Computed values

When Ba2HfNbO6 (No. 123) (+2.25% shear, axes [001] and [110]) is calculated with PBEsol, the density of states within about 0.2 eV of the Fermi level is 0.217 states/eV per atom, the energy relative to the unstrained cell is 1.886 meV/atom and the shear stress is 1.926 GPa. When Ag2BiPO6 (R3) is calculated with MS2 (remark: doubtful: the average over energy may be far from the value at the Fermi level itself, and can even change the other way), the density of states within about 0.2 eV of the Fermi level is 0.156 states/eV per atom. We ran PBE on NiCu (No. 166) (cell parameters taken from IrCu) (remark: doubtful) and found that its density of states within about 0.2 eV of the Fermi level is 1.110 states/eV per atom and its spin polarisation near the Fermi level is -49.85 %. We ran PBEsol on FeNiSi4 (No. 166) and found that its density of states within about 0.2 eV of the Fermi level is 0.424 states/eV per atom. When Sb2GaP2As (Imm2) is calculated with PBE, the density of states within about 0.2 eV of the Fermi level is 0.297 states/eV per atom. When CaLa2HfZn4 (R-3m) (+2% uniaxial strain along [0001]) is calculated with LDA, the density of states within about 0.2 eV of the Fermi level is 0.968 states/eV per atom. We ran PBE on an isolated sheet of TaWS4 (in-plane εxx = εyy = +3.6%) and found that its density of states within about 0.2 eV of the Fermi level is 0.365 states/eV per atom, its energy relative to the unstrained cell is 38.07 meV/atom and its mean in-plane stress, positive in tension is 5.098 N/m. When Pt2SiGe (Pmc21) (+1% biaxial strain in the (001) plane) is calculated with PBE, the density of states within about 0.2 eV of the Fermi level is 0.254 states/eV per atom, the energy relative to the unstrained cell is 2.106 meV/atom and the mean in-plane stress, positive in tension is 2.228 GPa. We ran PBEsol on AlBNAs (Pmm2) and found that its density of states within about 0.2 eV of the Fermi level is 0.204 states/eV per atom and its mean Fermi velocity is 8.210 10⁵ m/s. When θ-Ni2Si (P63/mmc) is calculated with rev-vdW-DF2, the density of states within about 0.2 eV of the Fermi level is 0.566 states/eV per atom. We ran PBE on LuNi4Sn (No. 216) (+1% biaxial (001) strain at constant perpendicular cell length) and found that its density of states within about 0.2 eV of the Fermi level is 0.877 states/eV per atom. When VTiGe2Si2 (No. 22) (cell parameters taken from HfTiGe2Si2) is calculated with LDA, the density of states within about 0.2 eV of the Fermi level is 0.437 states/eV per atom. When rhodium monotelluride (No. 216) is calculated with r²SCAN, the density of states within about 0.2 eV of the Fermi level is 0.874 states/eV per atom, the mean Fermi velocity is 6.733 10⁵ m/s and the energy relative to the P63/mmc structure is 210.7 meV/atom. We ran PW91 on Sc2Ni2N3Br3 (No. 187) (cell parameters taken from Sc2Ni2N3Cl3) and found that its density of states within about 0.2 eV of the Fermi level is 0.303 states/eV per atom. We ran PBE on Re2Cr (P-3m1) (+2.4% biaxial strain in the (10-10) plane) and found that its density of states within about 0.2 eV of the Fermi level is 1.161 states/eV per atom, its energy relative to the unstrained cell is 23.53 meV/atom and its mean in-plane stress, positive in tension is 10.47 GPa. When TiCuSn (No. 186) (+1.5% shear, axes [1-100] and [11-20]) is calculated with PBE, the density of states within about 0.2 eV of the Fermi level is 0.510 states/eV per atom. We ran PBEsol on ZrMoCo6 (No. 25) and found that its density of states within about 0.2 eV of the Fermi level is 1.185 states/eV per atom, its spin polarisation near the Fermi level is -35.35 % and its largest spin moment on one atom is 0.736 μB. When Pd2GeSi (No. 11) is calculated with PBEsol, the density of states within about 0.2 eV of the Fermi level is 0.258 states/eV per atom. When Ge4SiC3 (No. 156) is calculated with LDA, the density of states within about 0.2 eV of the Fermi level is 0.222 states/eV per atom. We ran r²SCAN on SnGe (I-4m2) (at 6 GPa) and found that its density of states within about 0.2 eV of the Fermi level is 0.371 states/eV per atom and its mean Fermi velocity is 13.55 10⁵ m/s. We ran PW91 on RbLaCuO3 (No. 44) (4 GPa) and found that its density of states within about 0.2 eV of the Fermi level is 0.162 states/eV per atom. When Bi2RuFeO6 (No. 146) (uniaxial [0001] strain of +0.8%) is calculated with r²SCAN, the density of states within about 0.2 eV of the Fermi level is 0.359 states/eV per atom, the spin polarisation near the Fermi level is -99.98 %, the largest spin moment on one atom is 3.934 μB, the energy relative to the unstrained cell is 0.122 meV/atom and the uniaxial stress, positive in tension is 0.665 GPa. We ran PBEsol on NaSn2 (No. 139) and found that its density of states within about 0.2 eV of the Fermi level is 0.487 states/eV per atom and its mean Fermi velocity is 8.300 10⁵ m/s. We ran PBEsol on TaAgCo2 (No. 123) (cell parameters taken from TaRuCo2) (remark: doubtful) and found that its density of states within about 0.2 eV of the Fermi level is 0.291 states/eV per atom. We ran RPBE on W2TiGeSi5 (No. 107) and found that its density of states within about 0.2 eV of the Fermi level is 0.234 states/eV per atom. When A15 V3Si (Pm-3n) is calculated with LDA, the density of states within about 0.2 eV of the Fermi level is 1.474 states/eV per atom. When Ni2GeSi (No. 26) (+1% biaxial (010) strain at constant perpendicular cell length) is calculated with PBE, the density of states within about 0.2 eV of the Fermi level is 0.278 states/eV per atom, the energy relative to the unstrained cell is 2.758 meV/atom and the mean in-plane stress, positive in tension is 3.428 GPa. We ran r²SCAN on HfNbO4 (No. 65) and found that its density of states within about 0.2 eV of the Fermi level is 0.433 states/eV per atom and its energy relative to the R-3m structure is -82.77 meV/atom. We ran PBEsol on FeCo3 (No. 25) (ε_biax = -0.5% in the (001) plane) and found that its density of states within about 0.2 eV of the Fermi level is 1.160 states/eV per atom, its mean Fermi velocity is 2.173 10⁵ m/s, its spin polarisation near the Fermi level is -37.98 %, its largest spin moment on one atom is 2.300 μB, its energy relative to the unstrained cell is 0.684 meV/atom and its mean in-plane stress, positive in tension is -1.715 GPa. When CdGePAs (No. 160) (uniaxial [0001] strain of -3%) is calculated with PBEsol, the density of states within about 0.2 eV of the Fermi level is 0.329 states/eV per atom, the energy relative to the unstrained cell is 5.984 meV/atom and the uniaxial stress, positive in tension is -2.591 GPa. We ran PBE on GeSiCSn (Cm) (+1.5% biaxial strain in the (001) plane) and found that its density of states within about 0.2 eV of the Fermi level is 0.085 states/eV per atom, its energy relative to the unstrained cell is 4.026 meV/atom and its mean in-plane stress, positive in tension is 2.297 GPa. When PdNiSi2 (No. 31) (ε_biax = +1% in the (100) plane) is calculated with PBE, the density of states within about 0.2 eV of the Fermi level is 0.284 states/eV per atom, the energy relative to the unstrained cell is 1.203 meV/atom and the mean in-plane stress, positive in tension is 1.222 GPa.